{"formula": "Cu1 Ni1 V6", "sg": "Pm3̄", "xc": "DFT-r2SCAN", "density [g/cm³]": 7.040, "mean distance to the nearest neighbour [Å]": 2.377, "lattice constant a [Å]": 4.656, "mean distance from the Cu site to its 12 nearest neighbours [Å]": 2.609}
{"formula": "Mo1 Nb3 Ni3 Ru3 W2", "sg": "P1̄", "xc": "DFT-r2SCAN", "density [g/cm³]": 11.81, "mean distance to the nearest neighbour [Å]": 2.698, "lattice constant a [Å]": 5.408, "lattice constant b [Å]": 5.456, "lattice constant c [Å]": 6.678, "mean distance from Mo to its 12 nearest neighbours [Å]": 2.726}
{"formula": "Hf2NbC2", "sg": "R-3m", "xc": "DFT-PBEsol", "density [g/cm³]": 11.33, "mean distance to the nearest neighbour [Å]": 2.225, "lattice constant a [Å]": 3.220, "lattice constant c [Å]": 23.20, "mean distance from the Nb site to its 6 nearest neighbours [Å]": 2.266}
{"formula": "Cd4 Pb1 Se5", "sg": "Imm2", "xc": "DFT-r2SCAN", "density [g/cm³]": 5.678, "mean distance to the nearest neighbour [Å]": 2.682, "lattice constant a [Å]": 4.374, "lattice constant b [Å]": 22.68, "lattice constant c [Å]": 6.202, "mean distance from Se to its 4 nearest neighbours [Å]": 2.721}
{"formula": "CuAgZnSnSe4", "sg": "I-4", "xc": "DFT-r2SCAN", "density [g/cm³]": 5.650, "mean distance to the nearest neighbour [Å]": 2.465, "lattice constant a [Å]": 5.788, "lattice constant c [Å]": 11.78, "mean distance from the Zn site to its 4 nearest neighbours [Å]": 2.483}
{"formula": "Hf2 Sn1 Zn2", "sg": "Cmmm", "xc": "DFT-r2SCAN", "density [g/cm³]": 10.98, "mean distance to the nearest neighbour [Å]": 2.667, "lattice constant a [Å]": 4.266, "lattice constant b [Å]": 13.35, "lattice constant c [Å]": 3.219, "mean distance from the Hf site to its 13 nearest neighbours [Å]": 3.032}
{"formula": "Au1 Br1 C1 O1", "sg": "Pmmn", "xc": "HSE06+D3", "density [g/cm³]": 4.665, "mean distance to the nearest neighbour [Å]": 1.638, "lattice constant a [Å]": 4.295, "lattice constant b [Å]": 5.678, "lattice constant c [Å]": 8.900, "mean distance from the Au site to its first shell of neighbours [Å]": 1.916}
{"formula": "N2 Ni1 Pb2", "sg": "Fmmm", "xc": "DFT-r2SCAN", "density [g/cm³]": 9.303, "mean distance to the nearest neighbour [Å]": 1.984, "lattice constant a [Å]": 5.571, "lattice constant b [Å]": 5.572, "lattice constant c [Å]": 11.53, "mean distance from the Pb site to its 5 nearest neighbours [Å]": 2.695}
{"formula": "Ga2 Ge1 Se1", "sg": "I4̄2d", "xc": "DFT-HSE06", "density [g/cm³]": 5.029, "mean distance to the nearest neighbour [Å]": 2.467, "lattice constant a [Å]": 5.750, "lattice constant c [Å]": 11.63, "mean distance from Se to its 4 nearest neighbours [Å]": 2.569}
{"formula": "Ge1 Mo1 Si1", "sg": "F222", "xc": "DFT-r2SCAN", "density [g/cm³]": 7.657, "mean distance to the nearest neighbour [Å]": 2.574, "lattice constant a [Å]": 4.687, "lattice constant b [Å]": 8.298, "lattice constant c [Å]": 8.773, "mean distance from the Mo site to its 10 nearest neighbours [Å]": 2.677}
{"formula": "Hg1 Mg2 Mn1 Te4", "sg": "P3m1", "xc": "DFT-HSE06", "remark": "not the ground state", "density [g/cm³]": 4.981, "mean distance to the nearest neighbour [Å]": 2.796, "lattice constant a [Å]": 4.588, "lattice constant c [Å]": 14.90, "mean distance from the Mn site to its 4 nearest neighbours [Å]": 2.780}
{"formula": "Cl6 Ra1 Sn1", "sg": "R3̄", "xc": "DFT-r2SCAN", "density [g/cm³]": 4.223, "mean distance to the nearest neighbour [Å]": 2.570, "lattice constant a [Å]": 9.427, "lattice constant c [Å]": 8.542, "mean distance from Cl to its nearest neighbour [Å]": 2.450}
{"formula": "hcp Cd", "xc": "DFT-PBEsol", "density [g/cm³]": 8.885, "mean distance to the nearest neighbour [Å]": 2.971, "lattice constant a [Å]": 2.971, "mean distance from the Cd site to its 12 nearest neighbours [Å]": 3.105, "lab value": "density = 8650 kg/m³ (hcp, 293 K), a = 2.98, c = 5.62 Å (hcp, 298 K)"}
{"formula": "Ba1 Ge1 Sr1 Zn1", "sg": "Amm2", "xc": "DFT-r2SCAN", "density [g/cm³]": 4.634, "mean distance to the nearest neighbour [Å]": 2.990, "lattice constant a [Å]": 4.476, "lattice constant b [Å]": 4.784, "lattice constant c [Å]": 12.15, "mean distance from the Zn site to its 2 nearest neighbours [Å]": 2.618}
{"formula": "Au3 Se2 Ta1 Te2", "sg": "Cmm2", "xc": "DFT-r2SCAN", "density [g/cm³]": 8.344, "mean distance to the nearest neighbour [Å]": 2.581, "lattice constant a [Å]": 8.554, "lattice constant b [Å]": 8.937, "lattice constant c [Å]": 6.170, "mean distance from the Au site to its 6 nearest neighbours [Å]": 2.804}
{"formula": "Ga1 Pd4 Sn1 Zn2", "sg": "P4/mmm", "xc": "DFT-r2SCAN", "density [g/cm³]": 10.26, "mean distance to the nearest neighbour [Å]": 2.668, "lattice constant a [Å]": 4.288, "lattice constant c [Å]": 6.556, "mean distance from the Ga site to its 8 nearest neighbours [Å]": 2.637}
{"formula": "Cu1 Mo1 V2", "sg": "P4/nmm", "xc": "DFT-r2SCAN", "density [g/cm³]": 8.077, "mean distance to the nearest neighbour [Å]": 2.576, "lattice constant a [Å]": 3.057, "lattice constant c [Å]": 11.50, "mean distance from the Cu site to its 14 nearest neighbours [Å]": 2.718}
{"formula": "As1 O5 Ta1", "sg": "P4/nmm", "xc": "DFT-r2SCAN", "density [g/cm³]": 6.244, "lattice constant a [Å]": 6.713, "lattice constant c [Å]": 3.965}
{"formula": "Ga1 Re3", "sg": "Fm3̄m", "xc": "DFT-r2SCAN", "density [g/cm³]": 17.95, "mean distance to the nearest neighbour [Å]": 2.663, "lattice constant a [Å]": 6.149, "mean distance from the Re site to its 8 nearest neighbours [Å]": 2.663}
{"formula": "Ge2 S6 Sn1", "sg": "C2/c", "xc": "DFT-r2SCAN", "density [g/cm³]": 3.327, "mean distance to the nearest neighbour [Å]": 2.239, "lattice constant a [Å]": 12.99, "lattice constant b [Å]": 12.99, "lattice constant c [Å]": 5.999, "β of the conventional cell [°]": 115.9}
{"formula": "HfV3S3Se5", "sg": "Pm", "xc": "r²SCAN+D3(BJ)", "density [g/cm³]": 5.559, "mean distance to the nearest neighbour [Å]": 2.427, "lattice constant a [Å]": 6.033, "lattice constant b [Å]": 3.428, "lattice constant c [Å]": 11.88, "β of the conventional cell [°]": 90.12}
{"formula": "Ga3PNSb", "sg": "Cm", "xc": "DFT-r2SCAN", "density [g/cm³]": 5.326, "mean distance to the nearest neighbour [Å]": 2.173, "lattice constant a [Å]": 16.64, "lattice constant b [Å]": 3.748, "lattice constant c [Å]": 7.725, "β of the conventional cell [°]": 103.3}
{"formula": "Cl2 Cs1 In1", "sg": "C2/c", "xc": "DFT-r2SCAN", "density [g/cm³]": 3.566, "mean distance to the nearest neighbour [Å]": 2.921, "lattice constant a [Å]": 10.06, "lattice constant b [Å]": 9.237, "lattice constant c [Å]": 7.714, "β of the conventional cell [°]": 124.1}
{"formula": "Ba2 H6 Ru1", "sg": "Fm3̄m", "xc": "DFT-PBEsol", "density [g/cm³]": 5.090, "mean distance to the nearest neighbour [Å]": 1.965, "lattice constant a [Å]": 7.927, "mean distance from the Ba site to its 12 nearest neighbours [Å]": 2.815}
{"formula": "V3 W5", "sg": "Im3̄m", "xc": "DFT-r2SCAN", "density [g/cm³]": 15.01, "mean distance to the nearest neighbour [Å]": 2.680, "lattice constant a [Å]": 6.190, "mean distance from the V site to its 8 nearest neighbours [Å]": 2.680}
{"formula": "cubic antiperovskite Li₃OI", "xc": "DFT-PBEsol", "density [g/cm³]": 3.935, "mean distance to the nearest neighbour [Å]": 2.222, "lattice constant a [Å]": 4.103, "mean distance from the Li site to its 2 nearest neighbours [Å]": 2.052}
{"formula": "Cs1 O8 P2 Rb2 Sc1", "sg": "P3̄m1", "xc": "DFT-HSE06", "density [g/cm³]": 4.080, "mean distance to the nearest neighbour [Å]": 1.894, "lattice constant a [Å]": 5.537, "lattice constant c [Å]": 8.256, "mean distance from the Rb site to its 7 nearest neighbours [Å]": 2.929}
{"formula": "Hg1 Mg3 O4", "sg": "Imm2", "xc": "DFT-r2SCAN", "density [g/cm³]": 5.589, "mean distance to the nearest neighbour [Å]": 2.039, "lattice constant a [Å]": 3.550, "lattice constant b [Å]": 8.923, "lattice constant c [Å]": 6.332, "mean distance from the Hg site to its 5 nearest neighbours [Å]": 2.282}
{"formula": "In3 S1", "sg": "R3̄m", "xc": "DFT-r2SCAN", "density [g/cm³]": 6.200, "mean distance to the nearest neighbour [Å]": 2.894, "lattice constant a [Å]": 3.881, "mean distance from the S site to its 6 nearest neighbours [Å]": 2.824}
{"formula": "Br3 Cs2 F1 Hg1", "sg": "Immm", "xc": "DFT-r2SCAN", "density [g/cm³]": 4.938, "mean distance to the nearest neighbour [Å]": 2.879, "lattice constant a [Å]": 4.772, "lattice constant b [Å]": 5.654, "lattice constant c [Å]": 18.07, "mean distance from the F site to its 2 nearest neighbours [Å]": 2.386}
{"formula": "Sc3C2", "sg": "R-3m", "xc": "DFT-r2SCAN", "density [g/cm³]": 3.134, "mean distance to the nearest neighbour [Å]": 2.241, "lattice constant a [Å]": 3.362, "lattice constant c [Å]": 25.80, "shortest distance from Sc to another atom [Å]": 2.195}
{"formula": "Cd2 Mg2 S3 Se1", "sg": "Amm2", "xc": "DFT-r2SCAN", "density [g/cm³]": 3.750, "mean distance to the nearest neighbour [Å]": 2.495, "lattice constant a [Å]": 4.130, "lattice constant b [Å]": 8.286, "lattice constant c [Å]": 11.61, "mean distance from the Mg site to its 4 nearest neighbours [Å]": 2.485}